Calculated properties

RPBE ΔSCF on r2SCAN+rVV10 geometries predicts that a surface Ru atom (bonded to 9 Ru, and to 2 C of the adsorbate; 0.1 Å above the adsorbate-free surface's top heavy atom) beside intact adsorbed C2H4 on clean Ru(0001) (surface coverage 0.99 nm⁻²) has a Ru 3d5/2 core-level binding energy (CLBE, Fermi-level reference, aligned to one measured peak) of 279.88 eV and an E_B(Ru 3d5/2) − E_B(substrate Ru 3d5/2) of -0.12 eV.
B2GP-PLYP-D3(BJ)//ωB97X-D3(BJ) gives gaseous SiF3(NiPr2) (name: (diisopropylamino)trifluorosilane) (remark: not checked against measurements) a vertical IP of 8.99 eV and an adiabatic ionisation energy of 8.47 eV.
LC-ωPBE-D3(BJ)/SMD//B3LYP-D4 predicts that the aqueous cleavage of the Ge-H bond of GeH(GeH3)2-H (a cluster model of germanium) by HF2⁻ with NH4⁺ (explicit solvation by 3 extra waters, 1 molar etchant in preassociated form, direct channel, not via an adduct) (remark: this method missed its lab check; ωB97M-V's barriers for Ge and SiGe are far above those from measured etch rates) has a Δ‡G at 25 °C (greatest increase from the reactants or any preceding local minimum) of 134.2 kJ/mol and a log10 of the Eyring rate constant per bond (s⁻¹) at 25 °C and 1 M preassociated etchant of -10.7.
r2SCAN on r2SCAN+rVV10 geometries predicts that a freestanding (112)-oriented tetragonal HfO2 (P42/nmc) thin film with a thickness of 8 cation layers (indexing cell 3.6 Å × 3.6 Å × 5.2 Å, H2O uptake of 3 per 36 Å² per side) (remark: not checked against measurements) has a parent bulk phase energy with the monoclinic (P21/c) bulk set to zero of 147.5 meV per cation.
LDA gives rutile-type TiO2 with 1 substitutional Mg on the Ti sublattice and 1 vacancy on the O sublattice per 8-formula-unit cell (MoO2-clamped (110) epitaxial film, most stable arrangement identified, space group P1, ideal rutile axis convention with a ≤ b, fixed-strain monodomain values at 0 K) (remark: the same calculation in r2SCAN+rVV10 missed its lab check; for one orientation of the dopants; the cell is polar, so this may be a frozen ferroelectric's response; undoped rutile TiO2 comes out much too soft) an average static dielectric constant of 46.2, a static k value in the film thickness direction of 39.9, a static dielectric constant along a of 39.5, a b-axis static k value of 40.3 and a zero-frequency relative permittivity for E ∥ c of 58.8.
CCSD(T)//ωB97X-D3(BJ) predicts that PH2⁻ formation through loss of neutral OH in DEA to gaseous PH2(OH) (remark: not checked against measurements) has a thermochemical threshold at 0 K of 2.53 eV.
r2SCAN+rVV10 predicts that a single Ta adatom on Pt(111) (remark: the program warned about an electronic state) has a nearest-neighbor Pt distance at the lowest-energy site of 2.36 Å, an adatom height at the lowest-energy site, relative to the outermost atom of the clean surface of 1.66 Å, a Bader charge at the most stable site of 1.44 e, an unsigned Hirshfeld spin moment of the adatom in its ground-state adsorption site of 0.00 μ_B and a hcp−fcc hollow-site energy difference of 0.067 eV.
harmonic transition-state theory on RPBE//rev-vdW-DF2 predicts that the reaction Ir(MeCp)(chd)* → Ir(chd)* + (MeCp)* on Ir(111) precovered with 3.7 NH per nm² (1.61 nm² cell, chd: 1,3-cyclohexadiene) (remark: the search may have missed a lower arrangement of the layer; any barrier to entering the layer is left out; DFT didn't follow the whole path; may be too fast, as any rise to the separated fragments isn't counted) has a log10 of the reactive sticking probability at 300 °C, assuming no blocking by the layer of -23.0.
harmonic transition-state theory on rev-vdW-DF2 gives the surface reaction MoF2(ads) + H(ads) → MoF(ads) + HF(ads) on Mo(111) (remark: this method missed its lab check on barriers) a log10 of the site-normalized forward rate constant in s⁻¹ at unit coverages, 200 °C of -4.1, a log10 of the site-normalized forward rate constant in s⁻¹ at unit coverages, 300 °C of -1.0, a log10 of the site-normalized forward rate constant in s⁻¹ at unit coverages, 400 °C of 1.2 and a base-10 logarithm of the per-site reverse rate constant in s⁻¹ at 300 °C and unit coverages of 12.8.
DD-RSH-CAM predicts that the point defect H_Sb in aluminium antimonide has a minimum H–Al interatomic distance in charge state +2 of 1.62 Å, a displacement of H from the lattice site in charge state +2 of 0.89 Å, a minimum H–Al interatomic distance in charge state 0 of 1.61 Å, a displacement of H from the lattice site in charge state 0 of 1.14 Å, a minimum H–Al interatomic distance in charge state -2 of 1.68 Å and a displacement of H from the lattice site in charge state -2 of 1.34 Å.
transition-state theory on HSE06-D3(BJ)//r2SCAN+rVV10 gives the reaction N-H* + Mo(NtBu)2(NMe2)2 → N-Mo(NtBu)(NHtBu)(NMe2)2* (Mo(NtBu)2(NMe2)2 = bis(tert-butylimido)bis(dimethylamido)molybdenum) on amorphous Si3N4 surface with 4.3 NH2 nm⁻² and 4.3 NH nm⁻² (2.33 nm² supercell, gas pressure 10 Pa) (remark: r2SCAN+rVV10 missed its lab check on sticking probabilities; a lower path may exist; its edge-sharing tetrahedra may be unusually reactive; one patch of a glass that a learned potential made; the slab has a lower form; with estimated vibrations) a common logarithm of the forward reaction rate coefficient (per second, from the adsorbed state) at 250 °C of -4.6.
PBEsol predicts that the (153) titanium(III) nitride surface (Fm-3m) (unreconstructed, vicinal to N-ended (111), lowest-energy edge termination in PBEsol at midway chemical potentials, whose least coordinated atom is N with 3 neighbours, with 1 fewer N atom per period than the crystal and its terraces would have) (remark: not checked against measurements) has a γ_surf (chemical potentials midway between the pure elements' limits) of 2.68 J/m^2.
RPBE//r2SCAN+rVV10 predicts that the reaction H2S(g) → S(surface) + H2(g) on initially clean Cu(110) after adsorption of 11.2 S atoms per nm² (0.72 nm² slab cell) (remark: r2SCAN+rVV10 missed its lab check; a rebuilt layer, which a real surface needn't reach) has an avg. reaction energy, zero to current coverage of -0.47 eV.
PBEsol gives diffusion of the Si self-interstitial along the coincidence interface of Si-terminated CoSi2(111) with Ru(0001) (CSL-type match of 7:13 surface cells, in-plane rotation 5.2°, Ru strain 2% and 2%) (remark: the same calculation in r2SCAN missed its lab check; an idealized interface; metastable, as the host can rebuild around the defect; the defect's lowest form includes an antisite, and might come apart) an E_m along [-101] of 2.19 eV, an E_m along [1-21] of 2.19 eV, an excess migration barrier over bulk for the easiest direction of -0.60 eV and a migration barrier in the easiest direction minus the bulk's, plus the segregation energy of -2.28 eV.
PBE0-D3(BJ)/SMD//B3LYP-D4 gives the H3PO4-assisted Si(NHSiH3)(NH2)2-NH2 + H2O reaction (aqueous Si–N cleavage, silicon nitride cluster model) (explicit solvation by 3 further H2O, 1 mol dm⁻³ etchant, by an associative mechanism) (remark: this method missed its lab check; the change with temperature is unreliable; ωB97M-V's Si-N barriers are far below those from measured etch rates) a log10(k_Eyring/s⁻¹) per bond at 80 °C with 1 mol/L etchant of 8.3 and a log10(k_Eyring/s⁻¹) per bond at 160 °C with 1 mol/L etchant of 8.8.
DD-RSH-CAM + a hydrogenic model with r2SCAN's band mass gives the point defect Ag_i in gallium monoarsenide (remark: a lower state may be missing; spin-orbit coupling matters here, and is left out; less sure for a partly filled d or f shell; this method missed its lab check) a (0/+) defect level above the top of the valence band of 1.57 eV and a donor ionization energy (0/+) of 0.00 eV.